First-principles data

According to r²SCAN+rVV10, the clean GaN(101̄0) surface after uptake of 18.3 H atoms/nm² (surface unit cell of 0.99 nm²) (remark: a rebuilt layer, which a real surface needn't reach; from a provisional projection) has a mean H-N ICOHP for added H bonded to 1 N of -8.98 eV and a mean ICOBI per H–N bond, added H with 1 N neighbors of 0.85.